Calculated properties

With r2SCAN+rVV10, we obtain for Au<sub>3</sub>Pd<sub>3</sub>Te<sub>8</sub> [R-3m, No. 166] an Au–Te nearest-neighbor distance of 2.69 Å and a Pd–Te nearest-neighbor distance of 2.70 Å. With r²SCAN, we obtain for Cu<sub>3</sub>Ga<sub>4</sub>Y [P4/mmm, No. 123] a Cu–Cu nearest-neighbor distance of 2.35 Å, a Cu–Ga nearest-neighbor distance of 2.46 Å and an Y–Cu nearest-neighbor distance of 3.09 Å.